Computed values

Crystal  Space group  Case  Method  Remark  Result
cubic AlB3N4  P-43m  -  GGA-PBE  -  enthalpy of formation -0.96 eV atom⁻¹
WSeS  P-6m2  neutral W vacancy (next to 6 S), 24-atom cell  GGA-PBE  doubtful  net spin magnetic moment per cell 0.000 μ_B; highest spin magnetic moment among all atomic sites 0.000 μ_B
trigonal Al2Ti4BC  P-3m1  N(C) defect, 1 out of 4  GGA-PBEsol  -  density of states within about 0.4 eV of the Fermi energy 0.563 states/eV per atom
NiWO4  P2/c  (001) surface, 4.9 Å film  GGA-PBEsol  -  net magnetic moment μ 0.33 μ_B/atom
MgPbHfTiO6  R3m  -  GGA-PBE  -  crystal density 6.891 g/cm³; average distance from each atom to its closest neighbor 2.010 angstrom; a 5.650 angstrom; unit cell dimension c 14.48 angstrom; mean Mg–neighbor distance (3 nearest neighbors) 2.050 angstrom
luzonite-type Ga3InP4  -  -  GGA-PBEsol  -  computed bandgap 1.16 eV
Al6C3SeS2  -  (10-10)-oriented film, t_film ≈ 10 Å, surface ∥ parent {11-20}_hex  GGA-PBE  -  electron affinity 3.15 eV
rhombohedral KNaCl2  R-3m  (11-20) face, 8.5 Å slab  LDA  doubtful: it includes the strain energy of another functional's geometry  γ_surf 0.34 J m-2
rhombohedral AlFeLa2O6  R-3  (11-20) face, 5.5 Å slab  GGA-PBE  not the ground state  net magnetic moment μ 0.50 μ_B/atom
LaIrP  I41md  (110) surface, 5.8 Å film  r²SCAN  -  work function Φ 3.20 eV
monoclinic Cu3Co2IrMoW  Pm  -  PET-OMat-S (machine-learned potential)  -  aggregate shear-wave velocity VS 2.297 km s⁻¹; Debye temperature derived from elastic moduli 328.1 K
tetragonal BiSc2O4Cl  P4/mmm  -  MACE-MPA-0 (machine-learned potential)  -  K0 85 GPa